[r²SCAN+rVV10] tetragonal (P42/nmc) HfO2 with Zr on 75% of the cation sites, with the dopants filling adjacent cation planes in turn, normal to the polar phase's b axis, stress-free, Zr24Hf8O64 cell (remark: not checked against measurements): polycrystalline bulk modulus in the Hill approximation = 199 GPa, polycrystalline shear modulus in the Hill approximation = 77 GPa
[DFT-r2SCAN] monoclinic ZrO2 [P21/c], C on Zr's site: nearest-neighbour C–O distance, charge state 0 = 1.28 angstrom, off-centre displacement of the C atom at charge 0 = 1.31 angstrom, nearest-neighbour C–O distance, charge state -1 = 1.36 angstrom, off-centre displacement of the C atom at charge -1 = 1.05 angstrom
[transition-state theory on r²SCAN+rVV10 (no better than guessing on published processes)] bare W(110) versus amorphous SiO2 with 4.1 OH per nm², initial uptake of dichlorobis(cyclopentadienyl)hafnium after the inhibitor bis(dimethylamino)dimethylsilane (100 Pa; a layer with a one-molecule gap in each cell wherever it stays), precursor at 10 Pa (remark: this method missed its lab check on sticking probabilities; first steps on ideal surfaces, not a film's selectivity; one patch of a glass that a learned potential made; the reference surface relaxed to a lower form; the slab has a lower form; this approach missed its lab check on selectivity; uptake on SiO2 may be too high; uptake on W(110) may be too high): log10 of the ratio of the uptake rate on W(110) to that on SiO2 at 150 °C = 10.7, log10 of the ratio of the uptake rate on W(110) to that on SiO2 at 250 °C = 9.8
[r²SCAN + T-matrix and Boltzmann transport] sapphire (Al2O3), Al-site Pb (Pb(Al)), defects of charge +1 at 1 × 10²⁰ cm⁻³, no scattering by free electrons or holes (remark: this method missed its lab check on dopants that give free carriers; the defect's scattering is probably a little low): average defect scattering rate of 2 THz phonons from the force-constant difference alone = 0.30 ns⁻¹, average defect scattering rate of 3 THz phonons from the force-constant difference alone = 1.6 ns⁻¹, average defect scattering rate of 4 THz phonons from the force-constant difference alone = 6.0 ns⁻¹, average defect scattering rate of 6 THz phonons from the force-constant difference alone = 57 ns⁻¹, average defect scattering rate of 8 THz phonons from the force-constant difference alone = 110 ns⁻¹, average defect scattering rate of 12 THz phonons from the force-constant difference alone = 140 ns⁻¹
[PBEsol on r²SCAN+rVV10 geometries] a free-standing (-111) film of 3 cation layers cut from monoclinic (P21/c) HfO2, with 4 × (O replaced by 2 F) on each face per 44 Å² cell (remark: not checked against measurements): specific surface energy (mean of both faces, relative to the crystal and free HF and H2O at 0 K) = -0.92 J/m2, formation energy relative to bulk monoclinic P21/c and gas-phase HF and H2O at 0 K = -418.3 meV per cation, reaction energy ΔEr of the pristine film with HF, releasing H2O, per O replaced by 2 F (negative if favourable) = -1.430 eV, unsigned vacuum potential jump ΔV_vac between opposite faces = 0.00 eV
[r²SCAN + Boltzmann transport] Ta3AlC2 MAX phase (remark: this method missed its lab check): ρph along the a axis at 673 K = 63.6 μΩ cm, ρph along the c axis at 673 K = 92.0 μΩ cm, ρph,avg at 673 K (average over directions) = 70.9 μΩ cm
[ωB97M-V/SMD//B3LYP-D4] first TS on the Si–Ge cleavage pathway for water attack on the SiGe model cluster SiH2(OH)-Ge(SiH3)3 in aqueous solution, 3 further explicit waters, in pure water, associative path; at this point: Si-O forms (remark: the vibrations don't confirm a saddle): Wiberg bond index (WBI) for the Si-Ge bond to the departing group = 0.79, intrinsic atomic orbital partial charge on the central silicon atom = 1.02 e, IAO charge q(Ge) of the leaving atom = -0.39 e, Wiberg index of the developing Si···O bond = 0.26
[harmonic transition-state theory on rev-vdW-DF2] the reaction CCO* → CO* + C* on Mo(321) (remark: this method missed its lab check on barriers): log₁₀ of the forward rate constant kf (s⁻¹) at 200 °C = 4.3, log₁₀ of the forward rate constant kf (s⁻¹) at 300 °C = 5.8, log₁₀ of the forward rate constant kf (s⁻¹) at 400 °C = 6.9, lg(k_rev/s⁻¹) at 300 °C, site-normalised, unit coverages = 5.2